First-principles data

Q: What does rev-vdW-DF2//r²SCAN+rVV10 give for the reaction AsH3 → AsH2* + H* (opening one of the surface's Si-Si bonds) on dimerized Si(100)-(2×1) surface saturated with one Cl atom per dimer atom (simulation cell cross-section 1.18 nm²) (remark: r2SCAN+rVV10 missed its lab check on barriers)?
A: The activation barrier (from the adsorbed state) is 1.93 eV and the transition-state energy (relative to the separated reactants) is 1.79 eV.

Task: estimate the r²SCAN + T-matrix and Boltzmann transport result for O on C's site in C in Fd-3m (charge +1, 1 unpaired electron, no free-carrier scattering, 1e20 defects/cm³) (remark: this method missed its lab check on dopants that give free carriers; leaves out scattering by the defect's spin or reorientation).
Answer: lattice thermal conductivity at 300 K (with only the defect's mass change) 1990 W/(m K) and lattice thermal conductivity at 300 K (with only the defect's force-constant change) 912 W/(m K)

Task: estimate the CCSD(T)//ωB97X-D3(BJ) result for gaseous HfF4(NH3) (name: amminetetrafluorohafnium) (remark: not checked against measurements; the ion is at best metastable; a dipole-bound anion wouldn't show in this basis).
Answer: adiabatic electron affinity (the anion is in loosely held pieces) -0.37 eV

Q: What does RPBE//r²SCAN+rVV10 give for the reaction In(acac)2* + F* + Hacac(g) → In(acac)3* + HF(g) at a top In atom (originally bonded to 6 F) on InF3(01-12) (1.17 nm² cell) (remark: not checked against measurements; a state may be metastable; crowded by its periodic images)?
A: The reaction energy of the ligand's uptake is 2.19 eV.